## HgGaAlSe4 (space group I-4, tetragonal)
r²SCAN+rVV10 results
electrons per atom (filled shells, Se 4p): 4.6
band centre from the valence band top (filled shells, Se 4p): -2.18 eV

## Gd2MoO3(SeO3)3 (space group P-1, triclinic), Gd-155 Moessbauer spectrometry
r²SCAN results
mean isomer shift against a source in SmPd3: 0.58 mm/s

## Zr2AuGa2 (space group C2/m, monoclinic)
r²SCAN results
plasma frequency: 3.20 eV
rms Fermi velocity: 4.62 ×10⁵ m/s
resistivity times mean free path: 22.8 ×10⁻¹⁶ Ω m²
lowest plasma frequency: 2.84 eV
highest plasma frequency: 3.80 eV
resistivity times mean free path along best axis: 16.2 ×10⁻¹⁶ Ω m²

## KNaO (space group P4/nmm)
r²SCAN results
quadrupole coupling size (Na): 0.920 MHz
highest NQR line (Na): 0.460 MHz
field gradient Vzz (O): -0.25 ×10²¹ V/m²
field gradient's asymmetry (O): 0.00
quadrupole coupling size (O): 0.154 MHz
highest NQR line (O): 0.046 MHz

## BeGaF5 (space group C2/c, monoclinic)
HSE06 results
calculated band gap: 8.93 eV

## BaMnS3 (space group C2/c, monoclinic)
r²SCAN results
field gradient Vzz (Ba): 8.54 ×10²¹ V/m²
field gradient's asymmetry (Ba): 0.05
quadrupole coupling size (Ba): 48.8 MHz
highest NQR line (Ba): 24.4 MHz
field gradient Vzz (Mn): -1.35 ×10²¹ V/m²
field gradient's asymmetry (Mn): 0.68

## Mg5Pd4Au (space group P4/mmm)
r²SCAN results
calculated band gap with spin-orbit coupling: 0.00 eV

## TlBi4F13 (space group I-4, tetragonal)
r²SCAN results
nearest neighbours (Bi–F): 2.18 Å
nearest neighbours (Tl–F): 2.66 Å

## barium selenite (space group P2_1/m, monoclinic)
r²SCAN+SOC results
valence spin splitting: 0.00 meV
valence spin splitting coefficient α: 0.00 eV Å
conduction spin splitting: 0.00 meV
conduction spin splitting coefficient α: 0.00 eV Å

## Ca2LaS3 (space group Immm, orthorhombic)
r²SCAN results
quadrupole coupling size (La): 8.41 MHz
highest NQR line (La): 1.77 MHz

## Ca5Cu2 (space group C2/c, monoclinic)
r²SCAN results
elastic constant (C46): -1.6 GPa

## CaHf(PO4)2 (space group P-3m1, trigonal)
r²SCAN shifted to the HSE06 gap results
refractive index at long wavelengths: 1.70
electronic permittivity: 2.88
refractive index at 589 nm: 1.71
birefringence at long wavelengths: 0.042
birefringence at 589 nm: 0.043
Abbe number: 56

## KTlBe2F8 (space group C2/m, monoclinic)
r²SCAN results
electron mass (along b): 1.1 m_e
electron mass (along a): 1.3 m_e
electron mass (normal to the ab plane): 4.9 m_e

## Ir3Bi2S2 (space group C2/m, monoclinic)
r²SCAN results
interband ε2 (0.5 eV): 27
interband ε2 (0.75 eV): 18
interband ε2 (1 eV): 21
interband ε2 (1.25 eV): 23
interband ε2 (1.5 eV): 16
interband ε2 (2 eV): 16

## La3Mg2Pd3 (space group P6_3/mcm, hexagonal)
r²SCAN results
reflectance (450 nm): 43 %
reflectance (550 nm): 60 %
reflectance (633 nm): 55 %
reflectance (650 nm): 56 %

## Rb2Ni3PdF12 (space group R-3m, rhombohedral)
r²SCAN+U results
electron mass (in the ab plane): 13 m_e
electron mass (along c): 4.3 m_e